Simulation summary

Crystal, Symmetry, Theory, Remark, Formation energy referenced to the Fmmm phases of K2Pt3Te4 and K2Pd3Te4 [meV atom⁻¹]
orthorhombic K2PdPt2Te4, Fmmm, DFT-PBEsol, doubtful: the cell and its end members may not have kept one structure, 2.940